DFT results

Li2La6Y2Si6O24(O2) (P-1) / r²SCAN / mean atomic volume 13.0 A^3/atom